Computed values

formula, space group, system, functional, ionization potential [eV]
Mg2BaAs2(100), "I4/mmm, No. 139", 12.9 Å thick, DFT (PBEsol), 3.75
NbNa3Se4(001), "I-43m, No. 217", 7.4 Å thick, TASK, 6.44